orthorhombic BaPbZr2O6 (Pmm2); LAK; computed VBM–CBM gap 4.07 eV
orthorhombic SrPbHfTiO6 (Pmmm), (001) biaxial strain, ε = -1.5%; PBEsol; mean atomic volume 12.6 Å3/atom
orthorhombic Sn2CGe (Pmm2); LDA (remark: without LO-TO splitting); highest optical phonon frequency at Γ 611 cm^-1
tetragonal potassium metaniobate, (001) biaxial strain, ε = -1.6%; PBE (remark: doubtful); c-axis length 4.474 Å; density 4.325 g cm⁻³; ε⊥ (normal to the (001) plane) 6.287 %; vs experiment: unstrained KNbO3 (orthorhombic, Amm2): density 4.617 g/cm³; unstrained KNbO3 (tetragonal perovskite, P4mm): a = 4.002, c = 4.064 Å
monoclinic ordered Hf0.5Ti0.5I4 (P2); PBE+D3(BJ); mean first-shell distance at the I site 2.805 Å
AuO2 (P42/mnm); WC (remark: doubtful: it includes the strain energy of another functional's geometry); E_f 0.17 eV atom⁻¹
rhombohedral Hf2ZrCN (R3m); TPSS; E_f -1.16 eV atom⁻¹
orthorhombic disilicon dinitride oxide (Si2N2O) (Cmc2_1), [100] axis strained by +2%, remaining dimensions unchanged; HSE06; computed VBM–CBM gap 6.21 eV